monoclinic ZrO2 (P21/c), Sc on Zr's site next to a vacancy of O, charge +2, spin 1/2, on the O site with 3 Zr at a mean 2.09 Å, about C1 symmetry, nucleus: Zr with 6 O at 2.03 to 2.26 Å, 3.61 Å from the atom with the most spin / PBEsol on HSE06 geometries (remark: the isotropic part is numerically unsure by about 3 MHz; the isotropic part lacks core polarization) / ⁹¹Zr isotropic hyperfine coupling constant: 3.09 MHz